Computed values

formula, space group, system, functional, remark, DOS near EF (about ±0.4 eV) [states/eV per atom]
Ta3Ni, Pm-3n, -, BLYP, -, 1.023
Ca4LaSe5, I4/mmm, -, DFT (LDA), -, 0.164
RhPd2Cu9, P4/mmm, "neutral vacant Rh site, 48 atoms per supercell", r2SCAN+SOC, -, 0.482
LaPdIn4Ga2, P4/mmm, "neutral C interstitial, 32-atom cell", DFT-r2SCAN, -, 0.316
Na4PtO4, I4/m, -, DFT-PBEsol, "doubtful: a missing or small moment may come from starting with too little spin, or none", 0.754
Cu3AsSe4, I-42m, "B substituting for Cu (site 1 of 2), 1 in 12", DFT-PBEsol, -, 0.415
La2Pt4InSi3, P-4m2, "neutral In-on-Pt antisite defect (site 2 of 3), 30 atoms per supercell", DFT-PBEsol, -, 0.492
Cu3SbTe3S, Cm, -, DFT-HSE06, -, 0.167
Y8Sb3PTe4, R-3m, "neutral vacant Y site (next to 3 Sb and 3 Te), 32 atoms per supercell", SOGGA, -, 0.342
Ti3Nb13, Amm2, "Sc substituting for Ti (next to 12 Nb and 2 Ti), 1 in 6", DFT-r2SCAN, -, 1.400
TiV5, P2/m, -, LDA (VWN), -, 1.640
A15 Mo3Pt, Pm-3n, -, DFT-r2SCAN, -, 0.970